Compound & Symmetry & System & Functional & Near-Fermi-level density of states (DOS, window half-width ≈ 0.2 eV) [states/eV per atom] \\
\hline
Nb$_{4}$Ru$_{5}$Ir intermetallic & P$\bar{1}$ & (100) surface plane, 8.9 Å film & r2SCAN+SOC & 0.671 \\